Formula & Symmetry & Functional & Magnetic moment per atom [μ_B/atom] \\
\hline
monoclinic Co1 Cu4 Ni1 & P2/m & PBEsol & 0.3 \\